Simulation summary

LAK on r²SCAN geometries predicts that an H atom (of a hydroxyl; nearest O at 0.966 and 2.65 Å; its O has Ga at 1.89 Å (which has 4 O), Zn at 2.02 Å (4 O)) at an O vacancy holding two H (charge +2; as one H on metal and a hydroxyl; the missing O was bonded to 2 In and 1 Zn; nearest metals In at 2.0 Å, Zn at 2.5 Å, Zn at 2.8 Å, Zn at 3.7 Å and Ga at 4.0 Å) in amorphous InGaZnO4 of low density (4.75 g/cm³) (remark: such values missed their lab check, which had only other elements; a learned potential made the glass; includes a lasting rearrangement of the glass) has a quadrupole coupling C_Q of ²H of 0.300 MHz and a field-gradient asymmetry η of 0.05.